We ran r²SCAN+U on triclinic Mn3Fe2V(PO4)6 (P1, no. 1) and found that its K/G is 2.49, its compressional wave velocity is 7.81 km s⁻¹, its transverse sound velocity is 3.99 km s⁻¹, its average sound velocity is 4.47 km s⁻¹, its TD is 582 K and its minimal lattice thermal conductivity (k_min) is 1.7 W m-1 K-1. We ran r²SCAN+rVV10 shifted to the HSE06 gap on SnGe2Se6 (C2/c) and found that its zero-frequency electronic refractive index is 2.74, its ε∞ is 7.52, its 589 nm refractive index is 3.22, its optical anisotropy Δn in the long-wavelength limit is 0.160, its birefringence (λ = 589 nm) is 0.178 and its direct absorption onset at α = 1 μm⁻¹ is 2.11 eV. When trigonal Hf4CAs2N (P-3m1, no. 164) is calculated with r²SCAN, the compression modulus is 185 GPa. We ran r²SCAN+rVV10 on C10H10CoN12O2 (P21/c) and found that its energy separation to the next valence band of the same spin is 0.00 eV and its energy separation between the spin-up and spin-down valence-band maxima is 0.21 eV. When monoclinic OsSe2Br12 (C2/m, no. 12) is calculated with HSE06, the calculated Eg is 1.34 eV. We ran r²SCAN+rVV10 on monoclinic Cs3Ce2US6 (C2/m, no. 12) and found that its total magnetic moment per atom is 0.42 Bohr magnetons per atom. We ran r²SCAN+rVV10 on monoclinic PdAsSe4 (P2/m, no. 10) and found that its stiffness matrix element C44 is 10.4 GPa, its stiffness matrix element C55 is 12.6 GPa, its stiffness matrix element C66 is 40.3 GPa, its stiffness matrix element C15 is 2.4 GPa, its stiffness matrix element C25 is -3.5 GPa and its stiffness matrix element C35 is 0.4 GPa. We ran HSE06 on trigonal Ba3MgSi2O8 (P-3, no. 147) and found that its calculated Eg is 6.61 eV. When monoclinic Sc3PTe (P21/m, no. 11) is calculated with r²SCAN, the stiffness matrix element C46 is 0.9 GPa. When hexagonal VWRh6 (P-6m2, no. 187) is calculated with r²SCAN, the unscreened plasma energy of the conduction electrons is 4.77 eV, the lowest of the three principal unscreened plasma energies is 4.64 eV, the lowest bulk plasmon energy is 9.99 eV, the percentage of solar radiation absorbed by an opaque slab is 33 %, the visible light transmittance of a 10 nm film is 6 % and the width of the photon-energy range with hyperbolic dispersion is 0.00 eV. We ran HSE06 on C13H9N3O (Cc) and found that its calculated direct gap Eg^dir is 2.36 eV and its calculated SOC-corrected band gap is 2.33 eV. We ran r²SCAN on Hf6Co2Pt (Immm) and found that its formation energy is -0.41 eV per atom. We ran r²SCAN on monoclinic Ba12Au5O2 (C2/m, no. 12) and found that its plasma frequency ωp is 1.71 eV, its Fermi-surface rms average of vF is 2.47 ×10⁵ m/s, its product of electrical resistivity ρ and carrier mean free path λ is 44.7 ×10⁻¹⁶ Ω m², its plasma frequency along the direction where it is lowest is 1.23 eV, its maximum plasma frequency is 1.98 eV and its resistivity–mean free path product along the best axis is 32.9 ×10⁻¹⁶ Ω m². We ran r²SCAN+rVV10 shifted to the HSE06 gap on orthorhombic GeSiF6 (Fmmm, no. 69) and found that its direct absorption onset at α = 1 μm⁻¹ is 6.37 eV, its calculated excess of the optical onset over the energy gap is 0.45 eV, its direct absorption onset at α = 10 μm⁻¹ is 6.37 eV, its direct absorption coefficient at 589 nm is 0.00 per μm and its ideal PCE at 0.5 μm absorber thickness (direct transitions only) is 0.0 %. We ran r²SCAN on monoclinic NiAu8Zn2 (C2/m, no. 12) and found that its ρλ figure of merit along the worst transport axis is 15.1 ×10⁻¹⁶ Ω m². When tetragonal Hf5CuZn4 (P4/mmm, no. 123) is calculated with r²SCAN, the formation energy is -0.20 eV per atom.